DFT results

r2SCAN+D4 predicts that N2H8S2O5 (P1) (no spin) has a calculated least direct gap of 4.20 eV. r2SCAN gives LiAlS2 (R-3m) a calculated least direct gap of 3.62 eV.